compound  space group  case  functional  remark  valence band maximum below the vacuum level [eV]  expt.
cinnabar HgTe  -  (10-10)-oriented surface, 9.6 Å film  HSE06@PBE  -  5.18  HgTe (F-43m): ionisation energy 5.5 eV (photoelectric threshold)
Bi2O2S  I4/mmm  (100) surface, 3.8 Å film  HSE03  -  5.42  -
AsSbSe2Te  R3m  free-standing 2D crystal, 3 layers  HSE06@PBE  doubtful  5.32  -
HfSnO4  Cmmm  (100)-oriented surface, 13.6 Å film  PW91  -  7.50  -
GaN  -  (10-10)-oriented surface, 5.5 Å film  DFT (r2SCAN)  -  5.96  GaN (P63mc): ionisation energy 7.5 eV (p-type; sum of electron affinity and band gap)
Al5P3As2  R3m  (11-20)-oriented surface, 3.9 Å film  DFT-PBE  -  5.86  -
2H-SnS2  P-3m1  free-standing 2D crystal, 3 layers  PBEsol+D3(BJ)  -  6.66  SnS2 (P-3m1): ionisation energy 6.44 eV (single crystal, 300 K, slight surface contamination, possible band bending, XPS)
Li2Ga2Se3S  Cm  (010)-oriented surface, 3.9 Å film  PBE+D3  -  6.37  -
tetragonal GeO2  -  (100)-oriented surface, 15.6 Å film  revPBE  -  8.11  -
Li2ScInO4  I-4m2  (100) surface, 6.4 Å film  hybrid DFT (HSE06)  -  6.04  -
SiSn  Pmm2  (100) surface, 10.7 Å film, hydrogen-capped  DFT (r2SCAN)  -  4.66  -
diamond cubic Si  Fd-3m  (111) surface, 15.7 Å film, hydrogen-capped  DFT (LDA)  -  4.66  -
Cd2HgSTe2  Imm2  (010) surface, 8.9 Å film  WC  -  5.20  -
SnGeO4  -  slab cut parallel to the (001) plane, about 8 Å thick ({101} on the underlying tetragonal axes), with Se for the outermost O  LAK  -  5.63  -
1T-SnSSe  -  free-standing 2D crystal, 5 layers  RPBE+D3  doubtful: the run may have ended in a false, metastable or unconverged electronic or spin state  5.26  -
alpha-Sn  Fd-3m  (111) surface, 11.3 Å film, hydrogen-capped  revPBE+D3(BJ)  -  4.52  -